DFT results

| Formula | System | Functional | Remark | Sn 3d5/2 core-level binding energy relative to EF (calibrated against one experimental peak) [eV] |
|---|---|---|---|---|
| bare Cu(100) | Sn atom (in C6H18N3Sn; bonded to 3 N, and to 2 Cu of the surface) of reacted Sn(NMe2)4 (split into C6H18N3Sn (on Cu) and C2H6N (on Cu)), coverage 0.99 per nm² | RPBE ΔSCF on r²SCAN+rVV10 geometries | its lab check passed, but had no case like this; its calibration, in a metal, may not carry over; other products may be lower | 485.39 |
| CoSi2(111) (bare, Si-Co-Si termination) | Sn atom (in Cl2Sn; bonded to 2 Cl, and to Co of the surface) of reacted SnCl4 (split into Cl2Sn (on Co and Si) and 2 × Cl (on Co and Si)), adsorption density 0.91 nm⁻² | r²SCAN ΔSCF on r²SCAN+rVV10 geometries | its lab check passed, but had no case like this; its calibration, in a metal, may not carry over; other products may be lower | 485.90 |